(101) B6Nb5 surface in No. 65
functional: r2SCAN meta-GGA
surface formation energy: 3.04 J/m2

(0001) As3Y4 surface in No. 166
functional: r2SCAN meta-GGA
surface formation energy: 0.78 J/m2

(041) AgLa2Ni2 surface in No. 65, treated as non-magnetic
functional: r2SCAN meta-GGA
surface formation energy: 0.86 J/m2

(100) Fe4GdO12Y3 surface in No. 6
functional: r2SCAN meta-GGA
surface formation energy: 1.42 J/m2